First-principles data

DFT (r2SCAN) gives AlGaZnO4 in R3m a me* of 0.30 m0. DFT (r2SCAN) predicts that NaLi2CuTiSe4 in P-42m has a me* of 1.25 m0. PBEsol+D3(BJ) gives BaCaPI in Pmm2 a me* of 0.35 m0. DFT-PBE predicts that HfTiO4 in C2/m (+3% uniaxial strain along [010], other dimensions held) has a me* of 0.88 m0. DFT-PBE gives tetragonal BaO2 in I4/mmm a me* of 0.59 m0. DFT-PBEsol gives RbBaI3 in Pnma (on the lattice of RbPbI3) a me* of 0.73 m0. PBE+D3(BJ) gives BiNbC2 in P63mc (at 1 GPa) (remark: doubtful: the gap is so narrow that the bands may be inverted) a me* of 0.46 m0. DFT-PBE gives MgGeSi2O7 in C2 a me* of 0.43 m0. AM05 predicts that CeOSe in F-43m (remark: doubtful) has a me* of 3.86 m0. mBJ predicts that MgZnGe2O6 in R3 has a me* of 0.38 m0. DFT (LDA) predicts that Sc3Al2N5 in Immm (+3% shear strain between [100] and [001]) has a me* of 0.34 m0. PBE+D3(BJ) predicts that In2TeSe in R3m (at 8 GPa) has a me* of 0.25 m0.